Calculated properties

When WCoBe (space group Imma) (double counting: fixed, bands: r2scan, kelvin: 600) is calculated with r2SCAN+DMFT at 600 K with a fixed double counting, paramagnetic, the DMFT bandgap E_g in the PM phase is 0.0 eV, the m*/m_DFT from DMFT is 1.28, the DMFT Sommerfeld coefficient per mole of formula units is 10.6 mJ/(mol K²), the largest dynamically screened local magnetic moment along a single axis in the paramagnetic phase (DMFT) is 0.27 μ_B and the max. local √⟨m_z²⟩ (DMFT) is 1.40 μ_B.

When ZrMnB4 (space group Pbam) (double counting: fixed, bands: r2scan, kelvin: 600) is calculated with r2SCAN+DMFT at 600 K with a fixed double counting, paramagnetic, the DMFT bandgap E_g in the PM phase is 0.0 eV, the m*/m_DFT from DMFT is 1.28, the DMFT Sommerfeld coefficient per mole of formula units is 4.8 mJ/(mol K²), the DMFT local moment m_loc on long timescales is 0.29 μ_B and the max. local √⟨m_z²⟩ (DMFT) is 1.83 μ_B.